Relaxed structures from a DFT study of Ga on Si's site near the interface of SiO2 on the polar faces of GaN

They can include metastable forms and reference structures, such as a clean host or a free molecule. Learned potentials proposed many of the starting structures, and made any amorphous part.

A periodic cell (Ga159H12N150O146Si65, net moment 1 μB), relaxed in HSE06:
532
Lattice="11.0371 11.4701 0 -11.9201 11.4701 0 0.483 -0.349 25.1699" pbc="T T T"
N -9.174 8.862 0.448
N 2.305 8.861 0.445
N -3.02 7.221 0.509
N -3.462 18.688 0.516
N -6.887 11.127 0.619
N 4.593 11.126 0.616
N -2.098 4.197 0.705
N 3.224 5.743 0.724
N 0.119 6.492 0.724
N -6.069 8.023 0.698
N 5.411 8.022 0.699
N -2.54 15.667 0.71
N 5.805 16.362 0.75
N 2.781 17.215 0.722
N -0.323 17.963 0.727
N -0.77 9.576 0.831
N -5.674 16.361 0.755
N -1.211 21.045 0.837
N -1.167 1.201 0.917
N 1.009 3.478 0.86
N -3.761 10.365 0.856
N 7.719 10.363 0.857
N -10.031 11.941 0.859
N 1.447 11.942 0.855
N -1.61 12.672 0.915
N -4.726 13.408 0.912
N 6.754 13.407 0.907
N 0.566 14.95 0.857
N -7.811 14.201 0.976
N 3.666 14.202 0.971
Ga -7.406 9.36 1.227
Ga 4.072 9.36 1.226
Ga -3.466 5.447 1.263
Ga 1.881 7.074 1.269
Ga -1.224 7.747 1.256
Ga -4.282 8.559 1.329
Ga 7.197 8.557 1.333
Ga -10.45 10.1 1.325
Ga 1.029 10.099 1.319
Ga -3.909 16.915 1.271
Ga 1.439 18.545 1.272
Ga -1.667 19.217 1.262
Ga -2.504 2.445 1.442
Ga 2.763 4.005 1.443
Ga -0.356 4.751 1.366
Ga 4.997 6.213 1.379
Ga -5.165 11.596 1.397
Ga 6.315 11.594 1.394
Ga -8.204 12.364 1.365
Ga 3.275 12.364 1.359
Ga -2.946 13.915 1.445
Ga 2.32 15.476 1.439
Ga -0.799 16.222 1.369
Ga 4.555 17.683 1.375
Ga 0.562 1.713 1.507
Ga -2.026 10.901 1.497
Ga 9.453 10.9 1.5
Ga 0.12 13.184 1.503
Ga -6.044 14.667 1.535
Ga 5.435 14.667 1.527
N -1.231 7.782 3.244
N -7.392 9.325 3.227
N 4.089 9.324 3.224
N -0.335 4.73 3.322
N -3.423 5.503 3.253
N 4.983 6.263 3.319
N 1.896 7.053 3.251
N -4.293 8.543 3.281
N 7.187 8.542 3.285
N 1.019 10.076 3.281
N -8.245 12.367 3.343
N 3.233 12.367 3.336
N -0.778 16.201 3.325
N -3.865 16.974 3.261
N 4.54 17.733 3.315
N 1.452 18.525 3.254
N -1.673 19.252 3.251
N 0.577 21.547 3.288
N 0.581 1.683 3.427
N 2.764 3.984 3.376
N -2.065 10.853 3.419
N 9.415 10.852 3.423
N -5.173 11.598 3.354
N 6.307 11.597 3.351
N 0.137 13.155 3.422
N -2.973 13.916 3.396
N 8.507 13.915 3.393
N -6.057 14.669 3.448
N 5.422 14.668 3.439
N 2.32 15.455 3.371
Ga 0.117 6.529 3.902
Ga -2.975 7.266 3.932
Ga -6.07 8.056 3.924
Ga 5.41 8.056 3.926
Ga -9.134 8.822 3.935
Ga 2.345 8.822 3.93
Ga -0.74 9.547 3.943
Ga 2.769 17.247 3.948
Ga -0.325 17.999 3.908
Ga -3.417 18.737 3.942
Ga -1.194 1.176 4.026
Ga 0.996 3.48 3.999
Ga -2.107 4.248 3.961
Ga -5.166 5.003 3.976
Ga 3.213 5.777 3.951
Ga -3.846 10.322 3.972
Ga 7.633 10.321 3.973
Ga -6.939 11.085 3.966
Ga 4.54 11.085 3.961
Ga -10.011 11.853 3.973
Ga 1.466 11.853 3.965
Ga -1.636 12.647 4.024
Ga -4.734 13.377 4.015
Ga 6.745 13.377 4.009
Ga -7.841 14.155 4.011
Ga 3.637 14.157 4.001
Ga 0.553 14.951 3.999
Ga -2.549 15.719 3.967
Ga -5.608 16.475 3.985
Ga -1.181 21.016 3.95
N 0.995 3.461 5.93
N -2.111 4.244 5.911
N 3.226 5.761 5.897
N 0.125 6.521 5.873
N -2.977 7.275 5.893
N 5.422 8.049 5.897
N -6.06 8.05 5.896
N -9.132 8.827 5.898
N 2.348 8.826 5.89
N -0.735 9.555 5.895
N -3.848 10.323 5.927
N 7.632 10.321 5.927
N -6.936 11.089 5.93
N 4.542 11.088 5.923
N -10.025 11.85 5.927
N 1.449 11.851 5.916
N 6.729 13.385 5.944
N 3.631 14.164 5.949
N 0.55 14.932 5.929
N -2.553 15.717 5.918
N -5.618 16.473 5.933
N 5.86 16.471 5.92
N 2.78 17.232 5.892
N -0.319 17.991 5.881
N -3.418 18.746 5.905
N -1.176 21.025 5.903
N -1.639 12.634 5.97
N 9.843 12.632 5.972
N -4.751 13.385 5.952
N -7.847 14.16 5.962
Ga -0.334 4.73 6.526
Ga 1.903 7.037 6.501
Ga -1.211 7.788 6.527
Ga -2.066 10.818 6.539
Ga 9.411 10.817 6.544
Ga 3.206 12.362 6.549
Ga -2.984 13.924 6.535
Ga 8.494 13.922 6.533
Ga 5.412 14.686 6.548
Ga -0.776 16.2 6.535
Ga 1.46 18.506 6.505
Ga -1.653 19.259 6.539
Ga 0.593 1.671 6.566
Ga 2.747 3.993 6.559
Ga -3.429 5.507 6.583
Ga 4.98 6.271 6.572
Ga -4.294 8.544 6.559
Ga 7.184 8.546 6.57
Ga -7.371 9.312 6.575
Ga 4.108 9.31 6.571
Ga 1.012 10.079 6.566
Ga -5.169 11.597 6.57
Ga 6.31 11.598 6.564
Ga -8.269 12.359 6.567
Ga 0.148 13.141 6.564
Ga -6.066 14.687 6.558
Ga 2.303 15.463 6.554
Ga -3.87 16.979 6.596
Ga 4.536 17.737 6.561
Ga 0.57 21.549 6.576
N 1.925 7.038 8.428
N 1.481 18.508 8.433
N 0.607 1.66 8.522
N 2.716 4.001 8.5
N -0.341 4.706 8.468
N -3.451 5.5 8.546
N 4.985 6.266 8.535
N -1.22 7.787 8.479
N -4.286 8.547 8.521
N 7.193 8.55 8.535
N 4.123 9.308 8.546
N 1.013 10.083 8.537
N -2.045 10.805 8.487
N 9.431 10.803 8.493
N -5.159 11.602 8.53
N 6.32 11.602 8.519
N -8.271 12.356 8.527
N 3.199 12.365 8.497
N 0.156 13.129 8.519
N -3.006 13.923 8.462
N 8.477 13.917 8.46
N -6.081 14.693 8.507
N 5.398 14.691 8.494
N 2.267 15.472 8.494
N -0.785 16.177 8.48
N 4.539 17.727 8.52
N -1.661 19.26 8.494
N -7.357 9.314 8.554
N -3.891 16.973 8.563
N 0.569 21.556 8.552
Ga 0.155 6.511 8.991
Ga -1.66 12.639 9.009
Ga 9.824 12.636 9.007
Ga -0.287 17.981 9.003
Ga -2.11 4.214 9.119
Ga 2.326 8.79 9.136
Ga -6.923 11.121 9.149
Ga 4.542 11.126 9.116
Ga -4.759 13.414 9.123
Ga 6.718 13.412 9.121
Ga -7.874 14.191 9.067
Ga 3.603 14.192 9.052
Ga -2.552 15.685 9.132
Ga 1.884 20.257 9.138
Ga 0.971 3.453 9.183
Ga 3.21 5.767 9.174
Ga -2.971 7.274 9.181
Ga -6.025 8.009 9.179
Ga 5.456 8.021 9.203
Ga -0.732 9.533 9.191
Ga -3.803 10.329 9.152
Ga 7.669 10.335 9.162
Ga -10.015 11.857 9.229
Ga 1.463 11.856 9.215
Ga 0.528 14.915 9.191
Ga 5.818 16.445 9.229
Ga -5.661 16.45 9.241
Ga 2.767 17.232 9.172
Ga -3.414 18.75 9.199
Ga -1.178 21.007 9.205
N 0.219 6.507 10.855
N 9.791 12.646 10.882
N -1.718 12.663 10.886
N 3.541 14.224 10.935
N -0.226 17.979 10.871
N -7.935 14.214 10.952
N -2.126 4.199 11.056
N 3.221 5.759 11.097
N 2.362 8.797 11.083
N -3.734 10.35 11.093
N 7.737 10.364 11.109
N 4.533 11.143 11.099
N -4.801 13.42 11.075
N 6.679 13.422 11.068
N -2.573 15.667 11.082
N 2.779 17.227 11.095
N 1.922 20.263 11.086
N 0.893 3.42 11.205
N -2.975 7.26 11.16
N -6.009 8.024 11.175
N 5.477 8.047 11.222
N -0.691 9.468 11.217
N -6.918 11.127 11.177
N 1.494 11.865 11.246
N 0.446 14.877 11.209
N 5.772 16.414 11.239
N -3.417 18.738 11.178
N -1.135 20.948 11.245
N -9.989 11.867 11.284
N -5.71 16.419 11.254
Ga -7.356 9.304 11.459
Ga 4.116 9.335 11.461
Ga -0.381 4.835 11.597
Ga -1.134 7.587 11.643
Ga -3.015 13.876 11.637
Ga 8.476 13.879 11.646
Ga -0.813 16.298 11.609
Ga 0.431 1.565 11.697
Ga -1.927 10.901 11.662
Ga 9.534 10.903 11.667
Ga -5.089 11.616 11.711
Ga 6.353 11.627 11.686
Ga -8.176 12.507 11.745
Ga 3.297 12.51 11.707
Ga -0.016 13.006 11.719
Ga -6.207 14.584 11.722
Ga 5.271 14.581 11.716
Ga -1.577 19.057 11.665
Ga 2.709 3.993 11.783
Ga -3.465 5.44 11.757
Ga 1.886 6.998 11.772
Ga -4.234 8.602 11.826
Ga 2.265 15.457 11.78
Ga -3.911 16.922 11.772
Ga 1.449 18.459 11.781
Ga 7.261 8.621 11.884
Ga 1.077 10.042 11.915
Ga 4.473 17.725 11.943
Ga 0.647 21.496 11.917
Ga 4.904 6.265 11.956
O -0.86 6.038 13.043
O -0.824 11.755 13.065
O -1.299 17.488 13.058
O 10.523 11.808 13.168
O -7.033 13.513 13.214
O 4.421 13.544 13.201
H 2.723 3.925 13.312
H 1.663 6.929 13.285
H 2.27 15.42 13.31
H 1.237 18.411 13.297
O 6.209 11.343 13.432
O 8.514 13.475 13.411
O -3.301 5.314 13.545
O -4.781 11.622 13.481
O -3.086 13.464 13.512
O -4.355 8.96 13.597
O -3.749 16.786 13.561
O 7.381 8.967 13.672
O -10.021 9.761 13.664
O 1.481 9.765 13.653
O 4.783 6.376 13.78
O 4.392 17.871 13.767
Si -1.886 5.587 14.234
Si 9.389 12.41 14.234
Si -2.318 17.002 14.242
Si -4.352 10.351 14.42
Si 7.068 10.389 14.39
Ga -1.932 12.186 14.492
O 8.505 11.134 14.721
Si -6.979 13.921 14.812
Si 4.48 13.924 14.804
O 3.154 8.075 14.903
O -8.226 8.15 14.869
Si -9.094 9.512 14.939
Si 2.38 9.491 14.942
O -2.863 10.719 14.938
O -5.881 15.129 14.885
O 5.602 15.112 14.889
O -1.827 15.606 14.879
O -1.356 4.264 14.97
O 3.544 10.631 14.966
O -8.004 10.728 14.977
Si 3.921 6.673 15.113
Si 3.555 18.202 15.106
O 2.803 5.493 15.315
O -1.869 6.842 15.258
O -8.432 14.401 15.321
O 3.033 14.444 15.306
O 2.43 17.04 15.326
O -2.263 18.206 15.321
O -0.893 1.691 15.447
O -5.462 10.282 15.606
O 0.964 3.518 15.678
O 6.107 10.289 15.704
O 4.924 12.691 15.736
O -1.109 13.183 15.693
O 0.523 15.225 15.722
O -6.514 12.705 15.753
Si -0.599 3.213 15.928
Si 2.473 4.037 15.927
Si 2.072 15.591 15.934
O -4.087 5.82 16.034
Si -6.785 11.123 15.977
Si 4.725 11.097 15.975
Si -0.994 14.745 15.989
O -4.562 17.317 16.042
Si -5.16 15.795 16.178
Si 6.331 15.778 16.175
O 1.524 9.557 16.296
O 1.1 20.977 16.303
Si -2.952 6.933 16.444
O -6.639 6.83 16.53
O 4.773 6.786 16.528
Si -3.39 18.389 16.452
O 8.227 8.506 16.636
O -3.312 8.497 16.678
O 7.442 14.746 16.718
O -4.039 14.776 16.718
O -0.976 9.876 16.849
O -1.401 21.334 16.863
O -6.311 15.927 17.313
O 5.182 15.938 17.308
Si -2.475 9.671 17.444
O -1.141 3.34 17.465
O 2.603 4.123 17.512
Si 0.489 9.589 17.506
Si 9.039 9.636 17.484
O -7.228 10.817 17.497
O 4.242 10.809 17.488
O -1.603 14.993 17.495
O 2.254 15.627 17.515
Si 0.066 21.038 17.513
O -3.397 10.986 17.667
O 8.128 10.958 17.678
Si 4.853 17.438 17.849
Si 5.252 5.95 17.854
O -2.336 6.446 17.857
O -2.831 17.932 17.895
Si -2.665 3.191 18.049
Si -3.115 14.719 18.058
O 0.522 8.166 18.301
O 0.083 19.62 18.314
O -10.541 10.774 18.523
O 0.917 10.79 18.523
O -4.846 6.442 18.678
O 6.573 6.455 18.695
O -3.318 13.308 18.802
O 8.135 13.276 18.825
Si 2.735 4.869 18.918
O 4.041 5.832 18.909
Si 2.35 16.358 18.929
O 3.65 17.334 18.919
O -2.113 9.228 18.975
O 9.38 9.181 19.006
Si -7.026 11.299 19.031
Si 4.45 11.283 19.021
Si -3.9 11.812 18.98
Si 7.583 11.771 18.986
O -3.119 4.354 19.091
Si -3.321 5.964 19.053
O 5.996 11.716 19.144
O -3.633 15.841 19.118
Si -3.823 17.451 19.083
O 1.447 5.801 19.216
O -5.49 11.768 19.156
O 1.049 17.27 19.229
O -7.919 12.629 19.286
O 3.58 12.626 19.286
Si 0.989 7.305 19.594
Si 0.554 18.761 19.608
O 2.509 15.131 19.948
O 2.91 3.656 19.95
O -7.439 10.049 20.007
O 4.036 10.041 20.003
Si -10.709 11.327 20.045
Si 0.765 11.336 20.046
O 2.268 8.051 20.235
O 1.648 1.401 20.257
Si -2.042 10.118 20.329
Si 9.447 10.094 20.349
O -3.309 11.113 20.322
O 8.17 11.073 20.332
O 1.223 12.876 20.257
Si -8.793 13.569 20.283
Si 2.705 13.57 20.278
O 1.818 19.529 20.253
O -2.861 6.616 20.445
O -0.768 11.099 20.472
O 10.713 11.086 20.46
O -3.341 18.103 20.47
O -0.694 18.585 20.65
O -0.243 7.154 20.655
Si -8.599 9.383 20.942
Si 2.874 9.376 20.934
O 1.695 10.475 21.042
O -9.777 10.483 21.051
Si -1.71 7.379 21.288
Si -2.153 18.831 21.297
O -2.013 8.963 21.446
O -2.423 20.42 21.472
O -7.974 13.659 21.67
O 3.516 13.657 21.67
O -6.568 11.522 22.351
O 4.917 11.518 22.351
O -8.23 8.937 22.467
O 3.245 8.93 22.459
O -1.828 6.777 22.814
Si -7.096 12.956 22.81
Si 4.388 12.952 22.81
O -2.267 18.231 22.823
O -5.752 8.97 23.429
O 5.728 8.966 23.427
O 4.936 4.506 23.501
O -0.422 4.614 23.548
O 1.14 7.649 23.523
O 4.494 15.975 23.501
O 0.701 19.119 23.523
O -1.683 2.243 23.622
O -3.112 4.421 23.643
O 2.339 5.045 23.571
O -5.892 13.727 23.578
O -2.128 13.714 23.626
O 5.591 13.726 23.579
O -3.553 15.892 23.649
O -0.859 16.078 23.556
O 1.897 16.517 23.57
O -4.504 6.577 23.661
O 6.975 6.574 23.666
O 0.681 12.653 23.747
O 1.122 1.184 23.751
O 4.272 6.927 23.82
O 8.319 8.643 23.837
O -3.165 8.65 23.834
Si 2.306 8.702 23.782
Ga -5.877 10.711 23.793
O -1.571 10.66 23.847
Ga 5.605 10.706 23.793
O 9.91 10.658 23.848
O -4.133 11.235 23.829
O 7.349 11.228 23.828
O 3.831 18.398 23.818
Si 1.865 20.173 23.786
Ga 0.776 5.902 23.933
Si -2.951 7.066 23.939
O -9.818 10.202 23.885
O 1.664 10.202 23.88
Ga 0.334 17.372 23.936
Si -3.392 18.529 23.946
O -8.223 12.513 23.958
O 3.258 12.51 23.955
Ga -5.314 15.483 23.971
Ga 6.165 15.484 23.967
Ga -0.623 0.899 24.112
Si -1.683 3.78 24.051
Si 3.785 5.394 24.097
Si -5.741 7.569 24.099
Si 5.737 7.566 24.101
Ga -1.064 12.37 24.11
Si -2.124 15.25 24.057
Si 3.343 16.866 24.096
Si -3.036 10.178 24.259
Si 8.446 10.172 24.26
Si -9.603 11.75 24.271
Si 1.877 11.75 24.266
H 1.504 3.071 25.008
H -0.343 9.35 24.987
H 1.058 14.546 25.005
H -0.782 20.818 24.992
H -4.272 13.023 25.058
H 7.209 13.021 25.053
H -7.246 13.866 25.132
H 4.23 13.868 25.127
